Calculated properties

## NTi [Fm-3m, no. 225], cleavage fracture on a (100) plane decorated with Al_Ti substitutional defects, Al coverage 2.79 nm⁻², i.e. 1 per 4 surface primitive cells, neutral supercell, 2.12 Å interplanar spacing at the cut, both fracture faces terminated by Ti and N
r2SCAN+rVV10 on r2SCAN geometries results
remark: not checked against measurements
change in rigid work of separation per Al atom relative to the pure crystal: -0.07 eV
maximum traction under rigid separation (estimated at the r2SCAN peak-traction opening): 33.8 GPa
relative change in peak traction compared with the pure crystal, estimated at the r2SCAN peak opening: -0.5 %